Simulation summary

We ran HSE06 hybrid DFT on Se migration by the vacancy mechanism in zinc-blende GaAs (F-43m) (path: the lowest for long-range travel, on As's site, paired with a vacancy of As, charge +2) (remark: the pair may not be bound) and found that its barrier height for migration is 2.31 eV.
When vacancy-assisted Sb migration in hexagonal Zr (P6<sub>3</sub>/mmc) (substitutional on the Zr site, paired with V_Zr) is calculated with r2SCAN meta-GGA (remark: not checked against measurements), the migration barrier within the (001) plane is 1.07 eV, the upper limit on the migration energy for diffusion in all three dimensions is 1.39 eV, the E<sub>saddle</sub>,max (solute hops) − E<sub>min</sub> (solute–vacancy pair) is 1.07 eV and the solute–vacancy binding energy (positive = attractive) is 0.26 eV.
When vacancy-assisted Fe migration in hexagonal TaB<sub>2</sub> (P6/mmm) (substitutional on the Ta site, paired with V_Ta) is calculated with PBEsol on r2SCAN geometries (remark: not checked against measurements; an upper bound; activation energies built on it missed their lab check), the migration barrier within the (001) plane is 5.08 eV, the upper limit on the migration energy for diffusion in all three dimensions is 6.95 eV and the E<sub>saddle</sub>,max (solute hops) − E<sub>min</sub> (solute–vacancy pair) is 1.89 eV.
When diffusion of the pair of substitutional Ge and a vacancy on Si sites along the Σ13 (510)[001] symmetric tilt grain boundary in diamond-cubic Si (charge 0) is calculated with DFT (PBEsol) (remark: not checked against measurements), the diffusion barrier along [001] is 1.76 eV, the diffusion barrier along [1-50] is 1.98 eV, the lowest activation energy for migration along the boundary minus that in the bulk is 1.41 eV and the migration barrier in the easiest direction minus the bulk's, plus the segregation energy is 0.08 eV.
When diffusion of the pair of substitutional Ta and a vacancy on Al sites in bulk CsCl-type IrAl is calculated with r2SCAN meta-GGA (remark: not checked against measurements), the migration energy (E<sub>m</sub>) is 4.38 eV.
We ran RPBE on r2SCAN geometries on vacancy-assisted Cr migration in orthorhombic ZrSi<sub>2</sub> (Cmcm) (substitutional on the Zr site, bound to V_Zr, lattice parameters c < a < b) (remark: not checked against measurements; an upper bound; activation energies built on it missed their lab check) and found that its diffusion barrier along [100] is 3.88 eV, its upper-bound migration barrier for diffusion in the (010) plane is 4.02 eV, its upper limit on the migration energy for diffusion in all three dimensions is 5.10 eV and its E<sub>saddle</sub>,max (solute hops) − E<sub>min</sub> (solute–vacancy pair) is 2.82 eV.
When migration of the W interstitial in trigonal Ta<sub>2</sub>N (P-31m) is calculated with optB86b-vdW on r2SCAN geometries (remark: not checked against measurements), the migration barrier within the (001) plane is 1.98 eV and the migration energy for three-dimensional diffusion is 2.26 eV.
When Sc migration by the vacancy mechanism in Ti2AlN (P63/mmc) (on Al's site, paired with a vacancy of Al) is calculated with optB86b-vdW on r2SCAN geometries (remark: not checked against measurements; an upper bound; activation energies built on it missed their lab check), the migration barrier within the (001) plane is 0.76 eV and the E<sub>saddle</sub>,max (solute hops) − E<sub>min</sub> (solute–vacancy pair) is 0.38 eV.
We ran r2SCAN meta-GGA on migration of the Pd interstitial in trigonal V<sub>2</sub>N (P-31m) (remark: not checked against measurements) and found that its migration barrier within the (001) plane is 1.89 eV, its migration energy for three-dimensional diffusion is 3.07 eV and its transition-state solution energy of Pd, highest saddle, vs. elemental bulk Pd is 6.97 eV.
We ran r2SCAN meta-GGA on diffusion of the Mo self-interstitial along the coincidence interface of tetragonal MoSi2(110) with N-terminated wurtzite AlN(000-1) (matched at 4:9 surface cells, rotated by 0.1°, AlN strained by -2.8% and -3.1%) (remark: this method missed its lab check; an idealized interface; the defect's lowest form includes an antisite, and might come apart) and found that its diffusion barrier along [-111] is 2.32 eV, its E<sub>m</sub> (in-plane, ⊥ [-111]) is 2.32 eV, its lowest activation energy for migration along the boundary minus that in the bulk is 0.94 eV and its migration barrier in the easiest direction minus the bulk's, plus the segregation energy is -6.20 eV.
We ran r2SCAN meta-GGA on Ge migration by the vacancy mechanism in W (Pm-3n) (on W's site, paired with a vacancy of W) (remark: not checked against measurements) and found that its migration energy for three-dimensional diffusion is 2.99 eV, its E<sub>saddle</sub>,max (solute hops) − E<sub>min</sub> (solute–vacancy pair) is 1.49 eV and its solute–vacancy binding energy (positive = attractive) is 0.47 eV.
When vacancy-assisted Cd migration in cubic Al<sub>2</sub>Au (Fm-3m) (substitutional on the Al site, paired with V_Al) is calculated with r2SCAN meta-GGA (remark: not checked against measurements; activation energies built on it missed their lab check), the migration energy for three-dimensional diffusion is 1.10 eV and the E<sub>saddle</sub>,max (solute hops) − E<sub>min</sub> (solute–vacancy pair) is 0.70 eV.
We ran PBEsol on r2SCAN geometries on vacancy-assisted Os migration in hexagonal HfB<sub>2</sub> (P6/mmm) (substitutional on the Hf site, paired with V_Hf) (remark: not checked against measurements; an upper bound; activation energies built on it missed their lab check) and found that its migration barrier within the (001) plane is 5.85 eV, its upper limit on the migration energy for diffusion in all three dimensions is 9.19 eV and its E<sub>saddle</sub>,max (solute hops) − E<sub>min</sub> (solute–vacancy pair) is 4.86 eV.
When diffusion of the pair of substitutional Ru and a vacancy on Ni sites in bulk CsCl-type NiAl is calculated with RPBE (remark: not checked against measurements), the migration energy (E<sub>m</sub>) is 3.14 eV.
When Ag migration by the vacancy mechanism in MoP (P-6m2) (on Mo's site, paired with a vacancy of Mo) is calculated with r2SCAN meta-GGA (remark: not checked against measurements; a structure wasn't relaxed in its final electronic state; activation energies built on it missed their lab check), the migration barrier within the (001) plane is 3.89 eV, the upper limit on the migration energy for diffusion in all three dimensions is 5.41 eV and the E<sub>saddle</sub>,max (solute hops) − E<sub>min</sub> (solute–vacancy pair) is 0.60 eV.
We ran optB86b-vdW on r2SCAN geometries on Ta migration by the interstitial mechanism in NbC (Fm-3m) (remark: not checked against measurements) and found that its migration energy for three-dimensional diffusion is 0.64 eV, its transition-state solution energy of Ta, highest saddle, vs. elemental bulk Ta is 10.70 eV, its true interstitial energy above the ground-state configuration on a host lattice site is 0.41 eV and its activation energy for migration as a true interstitial, with no stop on a host atom's site is 0.26 eV.